Calculated properties

Q: What does DFT-r2SCAN give for gallium-site tin in In3GaSbP3 (space group R3m) (1 in 4)?
A: The substitution energy E_sub is 1.2 eV.

Task: estimate the DFT (LDA) result for antimony-site tin (next to 1 Ga and 3 In) in Ga2InAsSb2 (space group P3m1) (1 in 8) (remark: doubtful: it includes the strain energy of another functional's geometry).
Answer: substitution energy E_sub 0.4 eV

Q: What does DFT-PBE give for antimony-site bismuth (site 2 of 2) in GeSb2Se2Te2 (space group R3m) (1 in 8) (remark: doubtful: it includes the strain energy of another functional's geometry)?
A: The substitution energy E_sub is -0.3 eV.

Q: What does DFT-PBE give for arsenic-site tellurium (site 2 of 3) in Ca2Be4As3P (space group P1) (1 in 15) (remark: doubtful)?
A: The substitution energy E_sub is 1.0 eV.

Q: What does DFT (LDA) give for Bi substituting for Mo (next to 6 Te) in Mo2SSeTe2 (space group P3m1) (1 in 8)?
A: The substitution energy E_sub is 4.0 eV.

Task: estimate the WC result for arsenic-site tin (site 1 of 2) in ordered AlP0.6As0.4 (space group R3m) (1 in 6) (remark: doubtful: it includes the strain energy of another functional's geometry).
Answer: substitution energy E_sub 2.4 eV

Task: estimate the DFT-r2SCAN result for platinum-site gold (11-fold site) in Pt2Si (space group P31m) (1 in 18) (remark: doubtful: it includes the strain energy of another functional's geometry).
Answer: substitution energy E_sub 0.7 eV

Q: What does SevenNet-l3i5 (machine-learned potential) give for Sb substituting for Ge (site 1 of 7) in Ge7Si3 (space group Cm) (1 in 21)?
A: The substitution energy E_sub is 0.6 eV.

Task: estimate the PET-OMat-S (machine-learned potential) result for Sn substituting for In (site 2 of 6) in In6N5P (space group P3m1) (1 in 24).
Answer: substitution energy E_sub 0.3 eV

Q: What does DFT-PBEsol give for Ga substituting for Zn (site 5 of 5) in Mg3Zn5O8 (space group P3m1) (1 in 15)?
A: The substitution energy E_sub is -0.1 eV.

Task: estimate the MACE-MPA-0 (machine-learned potential) result for gallium-site lead in a sheet of GaSe (under +2% of biaxial strain in its plane, 1 in 18).
Answer: substitution energy E_sub 1.3 eV

Q: What does rev-vdW-DF2 give for selenium-site arsenic (next to 3 Ge) in GeSb2Se4 (space group R3m) (1 in 16)?
A: The substitution energy E_sub is 1.0 eV.